Na3Ga(SO4)3 in R-3, No. 148; r2SCAN meta-GGA; volume: 12.2 Å³/atom
AgTeSe3 in C2/m, No. 12; r2SCAN+rVV10; interband ε2 (0.5 eV): 5.5; interband ε2 (0.75 eV): 4.1; interband ε2 (1 eV): 3.6; interband ε2 (1.25 eV): 3.2; interband ε2 (1.5 eV): 3.4; interband ε2 (2 eV): 5.3
HfTi3Pd2 in P4mm, No. 99; r2SCAN meta-GGA; elastic constant (C11): 238 GPa; elastic constant (C12): 89.7 GPa; elastic constant (C13): 132 GPa; elastic constant (C33): 168 GPa; elastic constant (C44): 82.2 GPa; elastic constant (C66): 64.0 GPa
C8H4ClNO2Te in P21/c, No. 14; r2SCAN+rVV10; mean Bader basin volume (C): 10.1 Å³; mean Bader basin volume (H): 6.1 Å³; mean Bader basin volume (O): 14.2 Å³; mean Bader basin volume (N): 13.0 Å³; mean Bader basin volume (Te): 30.9 Å³; mean Bader basin volume (Cl): 32.3 Å³